At the PBEsol level, Hf-doped rocksalt ZnO with Hf on 2.08% of cation sites and charge-compensating cation vacancies on 2.08% (stress-free, one quasi-random Zn46HfO48 cell) (remark: the same calculation in r2SCAN+rVV10 missed its lab check) shows an energy relative to the wurtzite phase of 182.1 meV per formula unit. According to r2SCAN+rVV10, rock-salt GaN co-doped with 4.17 at.% Be and 4.17 at.% Zr (cation basis) (stress-free, one quasi-random Ga44Be2Zr2N48 cell) (remark: this method missed its lab check) has an energy relative to the wurtzite phase of 804.4 meV per formula unit. According to r²SCAN, rs-Al₀.₇₅Sc₀.₂₅N doped with 2.08 cation% Si and 2.08 anion% C (stress-free, one quasi-random Al35Sc12SiCN47 cell) (remark: the same calculation in r2SCAN+rVV10 missed its lab check) has an energy relative to the wurtzite phase of 227.7 meV per formula unit. At the r²SCAN level, La-doped rocksalt Zn₀.₆₇Mg₀.₃₃O with La on 4.17% of cation sites and charge-compensating cation vacancies on 2.08% (stress-free, one quasi-random Zn29Mg16La2O48 cell) (remark: the same calculation in r2SCAN+rVV10 missed its lab check) shows an energy relative to the wurtzite phase of 81.7 meV per formula unit.